calcium- and silicon-codoped wurtzite GaN, with 16.7% and 16.7% of cation sites occupied, respectively, stress-free, one quasi-random Ga32Ca8Si8N48 cell, uniform polarization reversal through the layered hexagonal structure by HSE06 on r2SCAN+rVV10 geometries (remark: not checked against measurements) => polarization reversal barrier 420.6 meV per formula unit
polar orthorhombic (Pca21) ZrO2 with Al on 3.12% of the cation sites and Ta on 3.12% of the cation sites, stress-free, one quasi-random Zr30AlTaO64 cell, single domain, axis 1 the long one and 3 along the polarization as counted from fluorite by DFT-PBEsol (remark: not checked against measurements) => d33 -2.5 pm/V, d31 -3.8 pm/V, d32 -3.0 pm/V, d15 -4.1 pm/V, d24 10.7 pm/V, effective piezoelectric coefficient d33,f of a clamped film along c -4.55 pm/V
amorphous oxide with a metal composition of In:Ga:Zn = 3:1:2, In atom (neighbours O at 2.12, 2.16, 2.19, 2.19, 2.32 and 2.37 Å; nearest metal Zn at 2.97 Å; 5.64 Å from the defect) at an O vacancy (charge +1; the missing O was bonded to 1 In, 1 Ga and 2 Zn; nearest metals Ga at 1.9 Å, Zn at 2.0 Å, Zn at 2.4 Å, In at 2.6 Å and In at 3.4 Å) by HSE06 on r2SCAN geometries (remark: not checked against measurements; a learned potential made the glass; this method's Ga and In couplings were 30 to 70% too small in two measured radicals; the isotropic part lacks core polarization; this form is never the stable one in HSE06) => ¹¹⁵In isotropic hyperfine coupling constant 50.6 MHz, principal value of A(¹¹⁵In) with the smallest magnitude 48.1 MHz, intermediate-magnitude principal value of the ¹¹⁵In hyperfine tensor 48.4 MHz, ¹¹⁵In HFCC (largest-magnitude principal component) 55.2 MHz
N substitutional at the O site of freestanding single-layer SnO by DFT-HSE06 (remark: a lower bound, as the guest's own compounds aren't counted; not checked against measurements) => ΔEf, neutral charge state, Sn-rich, N supplied by N2 gas 1.87 eV, ΔEf, neutral charge state, O-rich, N supplied by N2 gas 4.22 eV
WC-type molybdenum monophosphide, (11-20) top surface, current along [0001], single crystal with fully diffuse surfaces by r2SCAN + a Boltzmann size-effect model (remark: not checked against measurements; its bulk resistivity comes from a calculation that missed its lab check) => thin-film resistivity at 295 K and 5 nm thickness 15.4 μΩ·cm, thin-film resistivity at 295 K and 10 nm thickness 12.1 μΩ·cm, thin-film resistivity at 295 K and 20 nm thickness 10.4 μΩ·cm
HfO2/SiO2 on Si(001), O atom (bonded to 2 Si at 1.62 to 1.69 Å with an angle of 140°; 3.4 Å from the defect's centre; 1.0 Å into the amorphous SiO2 from the Si/SiO2 interface at the channel's upper face) at a Si dangling bond (backed by three Si) (charge -1; 0.2 Å into the Si from the Si/SiO2 interface at the channel's upper face) in a stack by PBEsol ΔSCF on HSE06 geometries (remark: atoms' shifts narrowly missed their lab check; one small model of the interface) => XPS binding-energy shift of O 1s from the same atom's defect-free value -0.45 eV, O 1s binding-energy shift excluding final-state screening, vs. the same atom with no defect -0.45 eV, O 1s ΔBE, final-state part (with defect minus without, same atom) 0.00 eV
the gas-phase ligand exchange Pt(MeCp)(CH3)3 + BH3 → PtH(MeCp)(CH3)2 + BH2CH3 by ωB97X-D3(BJ) => Pt–C interatomic distance for the bond that reacts in the first reactant 2.05 angstrom, first-reactant Mayer bond order for the Pt–C bond that undergoes reaction 0.95, q_Hirshfeld(Pt) in the first reactant 0.49 e, B–H interatomic distance for the bond undergoing reaction in the second reactant 1.20 angstrom, Mayer bond order of the reacting B-H bond in the second reactant 0.98, q_Hirshfeld(B) in reactant 2 0.18 e
first intermediate species in the splitting of the Si–O linkage of SiF3–OSiH3 (a molecular cluster model of SiO2) by NH3 attack in water, 3 further explicit waters, etchant at 1 mol/L, associative path; at this point: adduct by ωB97M-V/SMD//B3LYP-D4 => Si–O(leaving group) Wiberg bond index 0.70, IAO atomic charge at the Si centre 2.03 e, intrinsic atomic orbital (IAO) charge of the departing oxygen -1.03 e
monoclinic (P21/c) HfO2 with Ce on 12.5% of the cation sites, clamped to the polar phase's (001) plane at +2% biaxial strain, in its own lowest orientation, one quasi-random Hf28Ce4O64 cell by r2SCAN+rVV10 (remark: not checked against measurements) => mean static k value at fixed strain 19.4, static relative permittivity perpendicular to the film, strain fixed, long and twofold axes in-plane 21.9, mean high-frequency relative permittivity 4.81, lowest eigenvalue of the clamped static dielectric tensor 16.8, ε2^S (static, ε1^S ≤ ε2^S ≤ ε3^S, principal values) 19.4, highest principal static relative permittivity at constant strain 21.9
AlN(10-10), with one OH on each top Al and one H on each top N, after replacing 2.2 OH per nm² by F, 0.93 nm² cell by r2SCAN+rVV10 (remark: the starting surface has a lower form) => Q_Bader (mean, before modification) of surface Al that ends up bonded to 1 added F 2.52 e, mean net atomic charge (Bader) after modification, surface Al with 1 added F neighbours 2.53 e, mean d(Al–N) of intact back bonds, pre-modification, surface Al receiving 1 added F 1.893 angstrom, mean Al–N back-bond length after modification, intact back bonds of surface Al bonded to 1 added F 1.886 angstrom
ZnO (wurtzite), (0001) film at 0% biaxial strain by DFT (LDA) (remark: the same calculation in r2SCAN+rVV10 missed its lab check) => optical dielectric constant normal to the c-axis 5.05, εzz^∞ (z ∥ c) 5.11
HCOOH(ads) → COOH(ads) + H(ads) on the Mo(321) surface by harmonic transition-state theory on rev-vdW-DF2 (remark: this method missed its lab check on barriers) => 200 °C forward rate constant, log10(k/s⁻¹) 10.7, 300 °C forward rate constant, log10(k/s⁻¹) 11.1, 400 °C forward rate constant, log10(k/s⁻¹) 11.4, log10 of the reverse rate constant in s⁻¹ at 300 °C, per site at unit coverages 4.7, common logarithm of the reaction probability per molecule striking the surface from the gas at 300 °C 0.0
gas-phase reaction Al(CH3CH(CH2)CH3)3 → Al(CH3CH(CH2)CH3)2(CH3) + CH3CHCH2 by r2SCAN-D4//PBE0-D3(BJ) (remark: not checked against measurements) => heat of reaction, ΔH, at 298 K 80.3 kJ mol⁻¹
alpha-aluminum(III) oxide (R-3c), H interstitial complexed with an O vacancy defect, charge 0, spin 1/2, about C1 symmetry, nucleus: Al with 5 O at 1.87 to 2.02 Å, with the most spin by DFT-HSE06 (remark: this charge is never the stable one; the isotropic part lacks core polarization) => aluminum-27 A-tensor principal value closest to zero 791 MHz, intermediate-magnitude principal component of A(²⁷Al) 791 MHz, largest-magnitude principal value of the ²⁷Al hyperfine tensor 881 MHz
rutile-structured TiO2 with 2 magnesium substituted for titanium and 2 missing oxygen atoms per 8 formula units, lowest arrangement found, stress-free, space group P1, the ideal rutile cell's axes a ≤ b by DFT (LDA) (remark: the same calculation in PBEsol on the r2SCAN+rVV10 structure missed its lab check; the rutile cell is probably only metastable) => optical relative permittivity parallel to a 5.12, ε∞ along b 5.24, high-frequency relative permittivity parallel to the c axis 5.36
surface reaction CHCHCHCHCH_ads → CHCHCH_ads + C2H2_ads on CoSi2(111), Si termination by harmonic transition-state theory on rev-vdW-DF2 (remark: this method missed its lab check on barriers) => 200 °C forward rate constant, log10(k/s⁻¹) 3.6, 300 °C forward rate constant, log10(k/s⁻¹) 5.2, 400 °C forward rate constant, log10(k/s⁻¹) 6.4, log10 of the reverse rate constant in s⁻¹ at 300 °C, per site at unit coverages 3.7
InGaZnO4 (indium gallium zinc oxide) (P2/m), Si substitutional on Ga complexed with a Mg substitutional on Zn, Ga and Zn ordered in rows, charge +1, atom: Mg with 5 O at 1.96 to 2.19 Å, part of the defect by HSE06 ΔSCF on r2SCAN geometries (remark: such values missed their lab check, which had only other elements; the frozen core may make Mg's shifts 10 to 20% too large) => Mg 2p core-level binding energy shift relative to substitutional Mg on the Zn site in charge state 0 0.54 eV
scission of surface-bound CH3NH2 into surface-bound CH3 and NH2 on the N/Ti termination of TiN(100) by harmonic transition-state theory on RPBE//rev-vdW-DF2 => 200 °C forward rate constant, log10(k/s⁻¹) -7.0, 300 °C forward rate constant, log10(k/s⁻¹) -3.4, 400 °C forward rate constant, log10(k/s⁻¹) -0.8, log10 of the reverse rate constant in s⁻¹ at 300 °C, per site at unit coverages -5.4, common logarithm of the reaction probability per molecule striking the surface from the gas at 300 °C -17.5
α-cristobalite SiO2(101) with 4.9 single silanols per nm², N atom (in CH5AlN; bonded to 2 H and Al; accepting an H bond from O) of the adsorbed product of the step O-AlMe2* + NH3 → O-AlMe(NH2)* + CH4 (earlier: AlMe3 monomer binds at O-H and loses Me as CH4), coverage 0.61 per nm² by HSE06 ΔSCF on r2SCAN+rVV10 geometries (remark: not checked against measurements; the product may have lower forms) => N 1s chemical shift referenced to the nitrogen atom bonded to 3 H in the free NH3 molecule -1.55 eV
H-covered Si(001)-(2×1) with one Sn atom as the other half of the first atom's dimer, reaction H* + H* → H2(g) (recombinative desorption) at neighbouring atoms of two dimers in one row (Si-H and Si-H), 2.36 nm² cell by RPBE//r2SCAN+rVV10 (remark: not checked against measurements) => reaction energy including product desorption 2.09 eV, reaction energy, final state = products on the surface before desorption 2.11 eV, E_des of the gaseous product -0.02 eV
Ti (P63/mmc), in tension along [0001], other stresses relaxed by DFT-r2SCAN (remark: not checked against measurements; in r2SCAN the structure is unstable, or nearly so, even before it's strained; another distortion may set in much earlier; sensitive to the electronic smearing; earlier instabilities weren't tested) => ε_eng at peak tensile stress 42.5 %
an adlayer of atomic Br on Sc/Si-terminated ScSi(010) (axes c < a < b), 1.16 nm² cell by harmonic free energies on RPBE//rev-vdW-DF2 (remark: not checked against measurements; rough, and ignores reactions) => equilibrium θ under Br2 (10 Pa, 200 °C) 6.9 per nm², equilibrium θ under Br2 (10 Pa, 300 °C) 6.9 per nm², equilibrium θ under Br2 (10 Pa, 400 °C) 6.9 per nm²
adsorbed H2S on bare W(110), coverage 0.88 per nm², intact by RPBE (remark: at best metastable, as a reacted form is lower in r2SCAN+rVV10) => shortest bond from adsorbate S to surface W 2.47 angstrom
ZrO2:Lu (Pca2₁, 6.25% cation-site substitution, 1.56% of O sites vacant for charge balance), (111) film at 0% biaxial strain, one quasi-random Zr30Lu2O63 cell, single domain, axis 1 the long one and 3 along the polarization as counted from fluorite by DFT (LDA) (remark: not checked against measurements) => d33,eff of a clamped film along the film normal -1.13 pm/V
Cu (copper) (Fm-3m), free-standing (111) nanofilm (thickness 1.86 nm), 9 atomic layers, with 9 F atoms/nm² adsorbed in an ordered layer on the top face, 300 K, current along [1-21] by DFT-r2SCAN (remark: not checked against measurements) => conductance per unit width in the ballistic limit 23.6 G₀/nm, ballistic conductance per unit cross-sectional area 0.986 ×10¹⁵ S/m², ratio of ballistic conductance per cross-sectional area to that of the bulk 0.874, conductivity relative to bulk at the same constant relaxation time 0.738, G_bal/G_bal,clean along the same crystal direction 0.895
EI fragmentation Ir(C2H4)2 + e⁻ → [C2H4]⁺ + Ir(C2H4) + 2e⁻ (gas phase) by PBE0-D3(BJ)//ωB97X-D3(BJ) (remark: not checked against measurements) => thermochemical reaction threshold ΔE(0 K) 12.57 eV
Si-Si bond oxidation by peracetic acid in water (Si cluster model SiH2(OH)-SiH2OH), 3 further explicit waters, etchant at 1 mol/L, multistep oxidation by r2SCAN-D4/SMD//B3LYP-D4 (remark: this method missed its lab check) => Gibbs free energy barrier at 25 °C (largest rise from the reactants or any preceding minimum) 47.9 kJ mol⁻¹, log10 k (Eyring, per bond, k in s⁻¹, 25 °C, 1 M etchant) 4.4
TlCu6S4 (I4/mmm) by DFT-r2SCAN => unit-cell parameter a 3.891 angstrom, unit cell dimension c 24.220 angstrom; vs lab value: a = 3.946, c = 24.23 Å (powder diffraction)
the gas-phase ligand exchange HfCl4 + SiH2Cl2 → HfHCl3 + SiHCl3 by ωB97X-D3(BJ) => Hf–Cl interatomic distance for the bond that reacts in the first reactant 2.31 angstrom, first-reactant Mayer bond order for the Hf–Cl bond that undergoes reaction 1.17, q_Hirshfeld(Hf) in the first reactant 0.66 e, Si–H interatomic distance for the bond undergoing reaction in the second reactant 1.47 angstrom, Mayer bond order of the reacting Si-H bond in the second reactant 0.94, q_Hirshfeld(Si) in reactant 2 0.35 e
Ir (Fm-3m), free-standing 1.11 nm thick (111) film, 5 atomic layers, with 7.8 F atoms/nm² adsorbed in an ordered layer on the top face, 300 K, current along [1-21] by RPBE on rescaled r2SCAN geometries (remark: not checked against measurements) => ballistic Landauer conductance per unit width at μ − EF = -0.2 eV 21.4 G₀/nm, ballistic Landauer conductance per unit width at μ − EF = -0.1 eV 22.7 G₀/nm, ballistic Landauer conductance per unit width at μ − EF = +0.1 eV 19.9 G₀/nm, ballistic Landauer conductance per unit width at μ − EF = +0.2 eV 20.7 G₀/nm
gaseous MoH(NH2)Br4 by ωB97X-D3(BJ) => electric dipole magnitude 2.11 D
delta-Ni5Ga3, axes c < a < b by r2SCAN + Boltzmann transport with electron-phonon scattering (remark: this method missed its lab check on Hall coefficients for a constant mean free path) => normal Hall coefficient at 295 K (low field along a, negative for n-type conduction) -1.10 ×10⁻¹⁰ m³/C, ordinary Hall coefficient R0 at 295 K in a weak field parallel to b (negative for electron-like carriers) -2.61 ×10⁻¹⁰ m³/C, RH (ordinary, B → 0, B ∥ c, T = 295 K, negative if electron-like) 0.367 ×10⁻¹⁰ m³/C, direction-averaged ordinary low-field Hall coefficient RH at 295 K (negative for electrons) -1.11 ×10⁻¹⁰ m³/C, 295 K Hall mobility calculated from directional means (phonon scattering only) 8.4 cm2/V·s